Calculated properties

At the RPBE//r²SCAN+rVV10 level, the etch step (*N)(*O)2Si(NH2) + HF(g) → (*N)(*O)2SiF + NH3(g) (HF replacing NH2, with a neighbouring group of the surface as the proton's relay) on non-crystalline Si$_{2}$N$_{2}$O with functional groups at areal densities of 1.7 nm⁻² (NH$_{2}$), 3.4 nm⁻² (OH) and 3.4 nm⁻² (NH) (fourfold-coordinated Si, initially 1.63/1.64 Å from its O neighbors and 1.71/1.72 Å from its N neighbors, 1.71 Å bond dissociates, 1.18 nm² simulation cell) (remark: not checked against measurements; one patch of a glass that a learned potential made; one site of one small amorphous model; the surface is metastable, as it has a lower form) shows a pre-reaction adsorption energy (negative = favorable) of -0.61 eV.
According to ωB97M-V/SMD//B3LYP-D4, Si(SiH$_{3}$)$_{3}$-Br + HF$_{2}$⁻ (Si-Br cleavage in water, cluster model of halogen-etched Si) (associative pathway, 2 additional explicit waters, etchant concentration 1 mol/L) (remark: this method missed its lab check) has a ΔE$_{el}$(separated reactants → reactant complex) of -37.3 kJ mol⁻¹, an adduct-intermediate electronic energy measured from the reactants at infinite separation of -78.9 kJ mol⁻¹ and an electronic energy change from the isolated reactants to the product complex of -94.4 kJ mol⁻¹.
According to DFT-HSE06, a Pt substitutional on Al in wurtzite AlN [P6$_{3}$mc, No. 186] (μ$_{tot}$(q = -2) = 1 μB, μ$_{tot}$(q = -3) = 0 μB) (remark: the carrier changes its orbital on the way; such barriers missed their lab check, and real ones can be far lower) has a classical activation energy for electron capture at charge -2, from the CC diagram of 0.07 eV and a non-radiative electron-capture barrier by Marcus theory, starting from charge state -2 of 0.04 eV.
At the DFT-HSE06 level, the complex formed by an As vacancy defect and a Mg substitutional on Ga in zinc-blende GaAs [F$\bar{4}$3m, No. 216] (charge +1, spin 1/2, about C3v symmetry, nucleus: Ga with 3 As at 2.42 to 2.43 Å, with the most spin, mean of 3 alike) (remark: this charge is never the stable one; not fully relaxed) shows a local spin population from Voronoi analysis of 0.183 electrons, a site-projected net spin of s character (PAW sphere) of 0.006 electrons, a PAW-sphere p spin population of the atom of 0.072 electrons and a d-orbital spin population in the atom's PAW sphere of 0.002 electrons.
At the optB88-vdW on rev-vdW-DF2 geometries level, an ordered monolayer of the carboxylic acid C9H18O2 (R-COOH → RCOO* + H*, R = octyl, H* on a surface anion) on bare tetragonal SrTiO3(001), TiO2-ended (4.95 molecules per nm², 3 per cell) (remark: this kind of calculation missed its lab check; such changes were mostly too negative) shows a work function shift ΔΦ on coating (vacuum-level step, excluding band bending) of -0.74 eV.
According to DFT-PBEsol, polar orthorhombic (Pca21) HfO2 with C on 1.56% of the anion sites and compensating vacancies on 1.56% of the O sites (stress-free, Hf32CO62 cell, uniform polarization reversal with the polar and spacer layers swapping roles) (remark: the same calculation in r2SCAN+rVV10 missed its lab check; another path to the same state is lower; real films switch at far lower fields) has a homogeneous-switching coercive field from the path's steepest slope, forward of 14.4 MV/cm and an intrinsic coercive field for backward switching, from the steepest slope of the energy path of 14.4 MV/cm.
According to TASK on r²SCAN geometries, crystalline germanium (Fd-3m) with 3.4×10²⁰ cm⁻³ of oxygen impurities occupying 0.781% of the lattice sites (periodic array of neutral dopants, at the undoped r2SCAN lattice, site symmetry mm2, no spin-orbit coupling, conduction band edge taken at L) (remark: not checked against measurements; another form is close in energy, and other methods may prefer it; its carriers are neither clearly free nor bound) has an energy separation of the Γ valley from the lowest conduction band minimum in the undoped crystal of -0.077 eV, a doping-induced shift of the Γ valley relative to the conduction band edge of -0.003 eV, an energy above the CBM of the electron valley 0.81 of the way from the zone center to X, without doping of 0.439 eV and a change with doping in the height above the conduction band edge of the valley lying 0.81 of the way from Γ to X of 0.016 eV.
According to rev-vdW-DF2, an ordered monolayer of the thiol C7H8S (R-SH → RS* + ½ H2, R = benzyl) on clean TiN(100) (remark: not checked against measurements; a small difference, which magnifies errors) has a differential reaction energy per molecule from 3.20 to 3.74 molecules/nm² (negative = favorable) of -1.6 eV and a differential reaction energy per molecule from 3.74 to 4.48 molecules/nm² (negative = favorable) of -1.1 eV.
According to RPBE on r²SCAN geometries, Rh diffusion by exchange with a vacancy in titanium silicide (TiSi$_{2}$) [Cmcm, No. 63] (on the Si site, paired with a V_Si, axes a < c < b) (remark: not checked against measurements) has a solute–vacancy binding enthalpy at 0 K (positive when the pair is bound) of -0.18 eV.
At the optB88-vdW//rev-vdW-DF2 level, Si$_{3}$H$_{8}$ adsorbed on Si-terminated MnP-structured RhSi(011) (b < a < c) precovered with 8.8 Cl nm⁻² (surface cell area 1.58 nm²) (remark: the same calculation in rev-vdW-DF2 missed its lab check on clean surfaces) shows a binding energy to the surface (negative if bound) of -0.56 eV.
According to DFT-r2SCAN, the complex formed by a Ga substitutional on Zr and a F substitutional on O in baddeleyite (ZrO$_{2}$) (charge state 0, at the O site coordinated by 3 Zr at 2.05–2.16 Å) (remark: such values missed their lab check) has an initial-state chemical shift of the O 1s binding energy with respect to the defect-free host, averaged over 2 atoms located 2.1 Å from the center of the defect of -0.06 eV, an oxygen 1s initial-state core-level shift (CLS) in binding energy with respect to the pristine crystal, for the one atom with the lower value among 2 inequivalent types 2.4 Å from the center of the defect of -0.47 eV, an initial-state chemical shift of the oxygen 1s binding energy, referenced to the perfect lattice, for the atom with the higher value of 2 distinct kinds lying 2.4 Å from the centre of the defect of -0.15 eV, an O 1s E$_{B}$(defective) − E$_{B}$(pristine) in the initial-state picture for an atom 2.6 Å from the defect centre of -0.03 eV, an O 1s E$_{B}$(defective) − E$_{B}$(pristine) in the initial-state picture for an atom 3.1 Å from the defect centre of 0.09 eV and an oxygen 1s initial-state core-level shift (CLS) in binding energy with respect to the pristine crystal, for the one atom with the lower value among 2 inequivalent types 3.3 Å from the center of the defect of 0.00 eV.
At the rev-vdW-DF2 level, H$_{2}$O/Ru(0001) precovered with dmbd at a density of 1.3 nm⁻² (1.59 nm² cell, dmbd: 2,3-dimethylbutadiene) shows a Bader charge on the adsorbate (net) of 0.00 e, a ΔWF on adsorption of -0.10 eV and an upper end of the adsorbate's harmonic vibrational spectrum of 3529 1/cm.